DFT results

compound & symmetry & case & theory & remark & surface energy σ [J/m2] \\
\hline
SnPb₂SeTe₂ (112̄0) & P3m1, No. 156 & d_slab = 8.9 Å & SCAN & doubtful: it includes the strain energy of another functional's geometry & 0.26 \\